Simulation summary

Crystal & Case & Method & Remark & Isotropic ¹³⁹La hyperfine coupling a [MHz] & Axial ¹³⁹La hyperfine coupling b (A∥ = a + 2b) [MHz] \\
\hline
A-type La2O3 & (F_O + Ge_La) complex, charge +1, spin 1/2, on the O site with 6 La at a mean 2.73 Å, about Cs symmetry, nucleus: La with 6 O at 2.33 to 2.69 Å and 1 F at 2.69 Å, 3.97 Å from the atom with the most spin, mean of 2 alike & PBEsol on HSE06 geometries & this charge is never the stable one; the isotropic part lacks core polarization & 19.5 & 2.00 \\